Calculated properties

GeMn2Pt5 in Pbam, neutral manganese monovacancy (V_{Mn})
functional: DFT (r2SCAN)
vacancy-induced Δμ_tot: 4.8 μB

HoLiO8W2 in P2/c, neutral tungsten monovacancy (V_{W})
functional: DFT (r2SCAN)
remark: 4f moments left out
vacancy-induced Δμ_tot: 0.00 μB

Ge3Te4 in R-3m, neutral Te vacancy
functional: r2SCAN+rVV10
vacancy-induced Δμ_tot: 0.00 μB

Ga2Se3 in P21/m, neutral selenium monovacancy (V_{Se})
functional: r2SCAN+D4
vacancy-induced Δμ_tot: 0.00 μB

pyrite-type MgTe2 in Pa-3, neutral Mg vacancy
functional: r2SCAN+rVV10
vacancy-induced Δμ_tot: 0.00 μB

DyFe6Ge6 in Cmcm, neutral iron monovacancy (V_{Fe})
functional: DFT (r2SCAN)
remark: 4f moments left out
vacancy-induced Δμ_tot: 3.08 μB

Cu3S8Ta2Tl3 in C2, neutral sulfur monovacancy (V_{S})
functional: DFT (r2SCAN)
vacancy-induced Δμ_tot: 0.00 μB

MgTiN2 in Pnma, neutral N vacancy
functional: DFT (r2SCAN)
vacancy-induced Δμ_tot: 0.00 μB